TiP-type HfAs | r²SCAN | V_zz(As): 2.56 10²¹ V/m² | field-gradient asymmetry (V_xx − V_yy)/V_zz at the As nucleus: 0.00 | ν_NQR(⁷⁵As): 9.60 MHz | ⁷⁵As quadrupolar coupling constant C_Q: 19.2 MHz
ThAsS in P4/nmm, no. 129 | r²SCAN | V_zz(As): -21.05 10²¹ V/m² | field-gradient asymmetry (V_xx − V_yy)/V_zz at the As nucleus: 0.00 | ν_NQR(⁷⁵As): 79.1 MHz | ⁷⁵As quadrupolar coupling constant C_Q: 158.3 MHz